MoHfI2Br5 (Pc, #7) / r2SCAN+U+rVV10 / lead of parallel spins over the best other order: -118 meV per magnetic atom
IrZrHf (Pnma, #62) / r2SCAN meta-GGA / volume: 20 Å³ per atom